Calculated properties

Calculations on rhombohedral BaK (R3̄m) with DFT (r2SCAN) yield a formation energy of 0.0 eV/atom.

With DFT (r2SCAN), we obtain for Na4TaN3 (Ibca) a formation energy of -0.6 eV/atom.

Calculations on rhombohedral Ag₄Cu₃ (R3̄m) with DFT (r2SCAN) yield a formation energy of 0.1 eV/atom.

Calculations on hexagonal Al₃LaGe₃ (P6₃/mmc) with DFT (r2SCAN) yield a formation energy of -0.4 eV/atom.

Calculations on monoclinic Ba₄NaB₁₀O₁₈ClF₂ (P2₁/c) with DFT (r2SCAN) yield a formation energy of -2.9 eV/atom.

With DFT (r2SCAN), we obtain for rhombohedral Al₂AgLa (R3̄m) a formation energy of -0.4 eV/atom.

Calculations on β-TeO₃ with r2SCAN+rVV10 yield a formation energy of -1.0 eV/atom. Experiment gives it a formation enthalpy of -352 kJ/mol.

Calculations on orthorhombic TaCu₂KSe₄ (Ama2) with DFT (r2SCAN) yield a formation energy of -0.9 eV/atom.

With DFT (r2SCAN), we obtain for YHfN2 (R-3m) a formation energy of -1.9 eV/atom.

Calculations on orthorhombic Bi₃SiS₆ (Cmc2₁) with r2SCAN+rVV10 yield a formation energy of -0.4 eV/atom.

Calculations on GdInO3 (Pnma) with DFT (r2SCAN) yield a formation energy of -2.8 eV/atom.

Calculations on monoclinic GeSi₂O₆ (C2) with DFT (r2SCAN) yield a formation energy of -2.6 eV/atom.